Crystal & Symmetry & Case & experiment & Method & Computed min. direct gap [eV] \\
\hline
ScGe2BiTe5 & P3m1 & - & - & evGW0@r²SCAN & 0.976 \\
SnGe₂SSe₅ & Cm, #8 & - & - & HSE06+D3 & 1.376 \\
Ag₃AsS₄ & Pmn2₁, #31 & ε_biax = -1% in the (100) plane & - & PBEsol & 0.268 \\
Cs2BaO2 & P-1 & - & - & HSE06 & 2.326 \\
CaAg₂Cl₄ & C2/m, #12 & - & - & HSE06 & 3.803 \\
PbBa₂Te₃ & P-3m1, #164 & ε_biax = +1% in the (0001) plane & - & r²SCAN & 1.966 \\
NbScCa₂O₆ & Fm-3m, #225 & - & - & GW (G0W0 from r²SCAN) & 4.662 \\
KH2PO3S & Cm & - & - & LDA & 4.478 \\
BiSb3S2Se2Te2 & Pm & -2.4% uniaxial strain along [100] & - & Hartree-Fock & 4.816 \\
cubic double perovskite WZnBa₂O₆ & - & - & - & PBEsol & 3.109 \\
ordered In₀.₄Ga₀.₆As & Imm2, #44 & - & In0.4Ga0.6As (alloy, F-43m): band gap = 0.9 eV (polycrystal, direct, n-type, extrapolated to 0 K, optical absorption) & GW (G0W0 from HSE06) & 1.010 \\
YLi₂AsO₄ & P2/m, #10 & - & - & r²SCAN & 2.529 \\